[DFT (r2SCAN)] monoclinic LaTaO4 (P21/c): E_f = -3.52 eV per atom
[r²SCAN+rVV10] δ-GeS2 (I41/acd): E_f = -0.40 eV per atom; vs expt.: GeS2 (phase not stated): formation enthalpy = -125.4 kJ/mol, or -0.4332 eV/atom (298 K)
[DFT (r2SCAN)] trigonal CuHfPS (P3m1): E_f = -1.11 eV per atom
[HSE06+D3] LiScP2S6 (P-31c): E_f = -1.02 eV per atom
[r²SCANh] triclinic AlF12Mn2Na5 (P-1): E_f = -3.19 eV per atom
[DFT (r2SCAN)] trigonal N6TiZn3Zr2 (P31m): E_f = -1.08 eV per atom
[DFT (r2SCAN)] orthorhombic Mo4N3 (Imm2): E_f = -0.45 eV per atom
[HSEsol] monoclinic CaO4Sb2 (C2/m): E_f = -1.93 eV per atom
[DFT (r2SCAN)] Y3InAs4 (Pm-3m): E_f = -1.33 eV per atom
[DFT (r2SCAN)] tetragonal CaCs2H4 (I4/mmm): E_f = -0.45 eV per atom
[DFT (r2SCAN)] LiGa2TaN4 (Pc): E_f = -0.86 eV per atom
[r²SCAN+rVV10] hexagonal CsNbTe2 (P63/mmc): E_f = -0.77 eV per atom
[DFT (r2SCAN)] LiZrPtIn (F-43m): E_f = -0.88 eV per atom
[r²SCANh] monoclinic AsO13Pb4Sn2Ta (C2): E_f = -1.79 eV per atom
[DFT (r2SCAN)] tetragonal H5MgNi4 (I4/m): E_f = -0.07 eV per atom
[DFT (r2SCAN)] orthorhombic K2HfSi3O9·H2O (P212121): E_f = -2.75 eV per atom
[DFT (r2SCAN)] triclinic AsNaP2S6 (P1): E_f = -0.45 eV per atom
[DFT (r2SCAN)] rhombohedral N4TaTi3 (R-3m): E_f = -1.72 eV per atom
[DFT (PBEsol)] tetragonal GeSiW (P4/nmm): E_f = -0.25 eV per atom
[r²SCAN+rVV10] trigonal Al3Au2 (P-3m1): E_f = -0.34 eV per atom
[r²SCAN+rVV10] monoclinic AsGeTe3 (P21/m): E_f = 0.02 eV per atom
[DFT (r2SCAN)] orthorhombic AlCu6Zn6 (Fmm2): E_f = -0.14 eV per atom
[DFT (r2SCAN)] SmAl2C2 (Pnma): E_f = -0.16 eV per atom
[DFT (r2SCAN)] orthorhombic B4O8Si (Pba2): E_f = -2.60 eV per atom